Simulation summary

Calculations on B$_2$CrMn$_5$W$_2$ (space group P4/mbm, no. 127) with r2SCAN yield an electric field gradient V$_{zz}$ at W of 13.3 ×10²¹ V/m², a W quadrupolar asymmetry parameter η$_Q$ of 0.35, an electric field gradient V$_{zz}$ at Cr of -1.76 ×10²¹ V/m², a Cr quadrupolar asymmetry parameter η$_Q$ of 0.09, a magnitude of e²qQ/h at the Cr site of 6.39 MHz and a highest NQR transition frequency for Cr of 3.20 MHz.
With r2SCAN+rVV10, we obtain for AcCsSe$_2$ (space group R$\bar{3}$m, no. 166) an ab-plane hole mass of 1.3 m_0 and an effective hole mass along the crystallographic c axis of 2.5 m_0.
With r2SCAN, we obtain for Nd$_2$GeO$_5$ (space group P2$_1$/c) an electric field gradient V$_{zz}$ at Ge of 8.11 ×10²¹ V/m², a Ge quadrupolar asymmetry parameter η$_Q$ of 0.73, a magnitude of e²qQ/h at the Ge site of 38.4 MHz and a highest NQR transition frequency for Ge of 6.12 MHz.
With r2SCAN, we obtain for Au$_5$BrCs$_6$ (space group C2/m, no. 12) an average Bader volume of Cs of 41.3 Å3, an average Bader volume of Au of 53.0 Å3 and an average Bader volume of Br of 49.3 Å3.
Calculations on P$_3$Zn (space group Pmmn, no. 59) with r2SCAN yield an average Bader charge of Zn of 0.67 e and an average Bader charge of P of -0.22 e.
With r2SCAN, we obtain for CuScZn (space group P$\bar{6}$m2, no. 187) a resistivity–mean free path product along the worst axis of 14.5 ×10⁻¹⁶ Ω m².
With r2SCAN, we obtain for Ca$_2$O$_4$Rh (space group Pbam, no. 55) a calculated bandgap energy of 0.0 eV.
Calculations on PtRh$_5$W$_2$ (space group Amm2, no. 38) with r2SCAN yield a single-crystal elastic constant C11 of 534 GPa, a single-crystal elastic constant C12 of 220 GPa, a single-crystal elastic constant C13 of 226 GPa, a single-crystal elastic constant C22 of 496 GPa, a single-crystal elastic constant C23 of 197 GPa and a single-crystal elastic constant C33 of 486 GPa.
Calculations on RbSmMo2O8 (space group Pbcn) with r2SCAN yield an average Bader charge of Rb of 0.91 e, an average Bader charge of Sm of 2.31 e, an average Bader charge of Mo of 2.74 e and an average Bader charge of O of -1.09 e.
With r2SCAN, we obtain for Al$_2$Au$_8$Ge (space group C2/m, no. 12) a per-atom electron population of the occupied Au(5d) states of 9.7, a mean energy of the filled gold 5d states measured from the Fermi level of -5.04 eV, a per-atom electron population of the occupied Al(3p) states of 2.5, a mean energy of the filled aluminum 3p states measured from the Fermi level of -4.73 eV, a per-atom electron population of the occupied Ge(4s) states of 1.8 and a mean energy of the filled germanium 4s states measured from the Fermi level of -8.28 eV.
With r2SCAN+rVV10, we obtain for Cl$_{12}$La$_7$Tl (space group R$\bar{3}$, no. 148) a per-atom electron population of the occupied Tl(6p) states of 2.2, a VBM-referenced center of mass of the occupied Tl 6p partial DOS of -1.37 eV, a per-atom electron population of the occupied Cl(3p) states of 5.4 and a VBM-referenced center of mass of the occupied Cl 3p partial DOS of -5.95 eV.
With r2SCAN+rVV10, we obtain for CoPd$_3$Te$_8$ (space group C2/m, no. 12) a plasma energy of 3.49 eV, a root-mean-square Fermi velocity of 5.80 ×10⁵ m/s, a ρ$_0$ × λ of 26.3 ×10⁻¹⁶ Ω m², a ħω_p,min of 2.87 eV, a maximum Drude plasma frequency of 3.98 eV and a figure of merit ρλ along the optimal transport axis of 21.8 ×10⁻¹⁶ Ω m².